First-principles data

We ran r²SCAN on Cs2ScInTe4 (No. 5) and found that its lowest optical phonon at the zone centre (negative if imaginary) is 22.16 cm⁻¹, its mean electronic relative permittivity is 4.572 and its long-wavelength refractive index (mean over directions) is 2.138.
When NiAs-type IrSb (+3.6% uniaxial strain along [1-100], other dimensions held) is calculated with MACE-MPA-0 (machine-learned potential), the lowest optical phonon at the zone centre (negative if imaginary) is 58.37 cm⁻¹.
We ran HSE on CdIn2Se4 (No. 87) and found that its lowest optical phonon at the zone centre (negative if imaginary) is 57.26 cm⁻¹.
When Ti3Au (No. 123) (on the lattice of Ti3Cu) is calculated with GGA-PBEsol, the lowest optical phonon at the zone centre (negative if imaginary) is 117.8 cm⁻¹.
When Ti2Ni (I4/mmm) is calculated with DFT-LDA, the lowest optical phonon at the zone centre (negative if imaginary) is 182.5 cm⁻¹.
When Ga4AsP3 (No. 121) is calculated with SevenNet-0 (machine-learned potential), the lowest optical phonon at the zone centre (negative if imaginary) is 96.55 cm⁻¹.
We ran GGA-PBEsol on BaAu4Sb (No. 216) and found that its lowest optical phonon at the zone centre (negative if imaginary) is 40.96 cm⁻¹.
When LaAg4In2 (No. 139) is calculated with PET-MAD-S 1.6 (machine-learned potential), the lowest optical phonon at the zone centre (negative if imaginary) is 47.18 cm⁻¹.
We ran HSE on Heusler Co2MnGa (Fm-3m) (+0.8% uniaxial strain along [110]) (remark: doubtful) and found that its lowest optical phonon at the zone centre (negative if imaginary) is 174.8 cm⁻¹.
We ran GGA-PBEsol on ScAuAg (No. 107) and found that its lowest optical phonon at the zone centre (negative if imaginary) is 114.9 cm⁻¹.
When CdZn3Se4 (No. 160) (-2.4% biaxial strain in the (11-20) plane) is calculated with PET-OMAD-S (machine-learned potential), the lowest optical phonon at the zone centre (negative if imaginary) is 30.38 cm⁻¹.
We ran PET-OMat-S (machine-learned potential) on Sr2HfTe4 (No. 55) and found that its lowest optical phonon at the zone centre (negative if imaginary) is -34.99 cm⁻¹.